{"formula": "Gd4Si3S12", "sg": "R3c", "xc": "r²SCAN", "closest Si–S contact distance [Å]": 2.11, "closest Gd–S contact distance [Å]": 2.79}
{"formula": "Ba2Cu2As3", "sg": "Cmcm", "xc": "r²SCAN+rVV10", "electric field gradient (EFG) V_zz at copper nuclei [×10²¹ V/m²]": 8.01, "electric field gradient asymmetry η at the copper nucleus": 0.29, "magnitude of C_Q(Cu) [MHz]": 42.6, "highest ν_NQR(Cu) [MHz]": 21.6}
{"formula": "La3Pd7Ga2", "sg": "I4/mmm", "xc": "r²SCAN", "avg. Bader vol. (La) [Å3]": 20.7, "avg. Bader vol. (Pd) [Å3]": 21.5, "avg. Bader vol. (Ga) [Å3]": 15.0}
{"formula": "CuFeP2O8", "sg": "P1", "xc": "r²SCAN+U", "occupation n_2p per O atom": 5.0, "occupied O 2p band centre relative to E_F [eV]": -3.04}
{"formula": "AuBa2Si3", "sg": "Fmmm", "xc": "r²SCAN", "absorptance averaged over the solar spectrum in the opaque limit [%]": 58, "visible light transmittance of a 10 nm film [%]": 32, "bandwidth of hyperbolic dispersion [eV]": 0.00, "absorptive part ε_2 of the interband dielectric function averaged from 800 to 2500 nm": 16}
{"formula": "MgSn2", "sg": "Fddd", "xc": "r²SCAN", "occupation n_5s per Sn atom": 1.7, "occupied Sn 5s band centre relative to E_F [eV]": -6.93, "occupation n_5p per Sn atom": 2.8, "occupied Sn 5p band centre relative to E_F [eV]": -3.18}
{"formula": "scheelite-type ReKO4", "xc": "r²SCAN", "r2SCAN band gap before spin-orbit correction [eV]": 4.59}
{"formula": "CuVTi", "sg": "P4/nmm", "xc": "r²SCAN", "incompressibility [GPa]": 127}